First-principles data

Q: What does HSE06 give for a 2D sheet of SnZrSe2Te2 (remark: doubtful: this k-mesh is coarse for a metal)?
A: The work function is 5.34 eV.

Task: estimate the PBE result for TaHf2ScO8 (space group I-4, no. 82) (remark: doubtful).
Answer: harmonic mean of the directional hole effective masses 1.694 m_e

Q: What does PBE give for Ti2Hf3N5 (space group R-3m, no. 166) ((0001) biaxial strain, ε = -2.25%)?
A: The N(E) within ~0.2 eV of EF is 0.325 states/eV per atom.

Task: estimate the PET-OMAD-S (machine-learned potential) result for Tl2Ge2Cl3Br3 (space group P-4m2, no. 115) (remark: without LO-TO splitting).
Answer: top zone-centre optical mode 210 cm-1

Task: estimate the PBEsol result for CrZrN2 (space group P4/mmm, no. 123).
Answer: density 6.740 g/cm³, mean distance to the closest neighbouring atom 2.179 Å, lattice parameter along the a axis 3.111 Å, length of lattice vector c 4.357 Å and avg. NN distance at the Zr site (6 neighbors) 2.193 Å

Task: estimate the PET-OMat-S (machine-learned potential) result for Sc3InGaN5 (space group Cm) (+2.4% biaxial strain in the (001) plane, other dimensions held).
Answer: strain energy Es 17.09 meV/atom and average in-plane stress (tensile positive) 9.287 GPa

Q: What does HSE06@PBE give for ZnMg5O6 (space group P-3m1, no. 164)?
A: The calculated energy gap is 5.68 eV.

Task: estimate the GFN1-xTB (tight binding) result for CSi7 (space group Pmm2, no. 25).
Answer: min. optical phonon freq. at Γ (imag. as negative) 119.8 cm-1

Task: estimate the PET-OMat-S (machine-learned potential) result for Cd2AsCl (space group P3m1, no. 156).
Answer: min. optical phonon freq. at Γ (imag. as negative) 28.70 cm-1

Q: What does PBE give for Sn2Pd3Au3 (space group Pm, no. 6)?
A: The atomic volume is 18.0 A^3/atom.

Q: What does LDA give for SnPbI4 (space group C2/m, no. 12) (remark: doubtful: it includes the strain energy of another functional's geometry)?
A: The heat of formation is -0.88 eV per atom.

Task: estimate the PET-MAD-S 1.6 (machine-learned potential) result for Al3CuNiCo (space group Amm2, no. 38) (shear strain of +3% between the [100] and [001] directions).
Answer: strain energy Es 4.314 meV/atom and shear component of the stress tensor 3.850 GPa